DFT results

compound	symmetry	system	functional	remark	result
the gas-phase silylation ZnCl2 + Si2H6 → Zn(SiH3)Cl + SiH3Cl	-	-	CCSD(T)//ωB97X-D3(BJ)	not checked against measurements	reaction enthalpy ΔH<sub>r</sub> (298 K) 2.1 kJ/mol
NbCl<sub>5</sub>/Ru(0001), clean surface	-	adsorbed without dissociation, 0.99/nm²	vdW-DF2	the same calculation in r2SCAN+rVV10 missed its lab check	ΔE<sub>ads</sub> (negative means binding) -2.56 eV
WC	P-6m2, no. 187	freestanding 1.33-nm-diameter nanowire oriented along the [0001] direction, modeled as a periodic W<sub>19</sub>C<sub>19</sub> cell of 38 atoms	r2SCAN meta-GGA	not checked against measurements; partly reconstructed from the ideal cut; magnetic here, unlike the bulk, perhaps spuriously	excess energy with respect to bulk at 0 K 0.743 eV/atom; excess energy normalized by the nominal surface area at 0 K 3.80 J m-2
a-InGaZnO<sub>4</sub> at a low density of 5.24 g/cm³	-	Zn atom (bonded to 5 O at 1.91 to 2.42 Å), melt-quench model no. 2, without defects	LAK on r2SCAN geometries	such values missed their lab check; a learned potential made the glass	C_Q(⁶⁷Zn) -31.1 MHz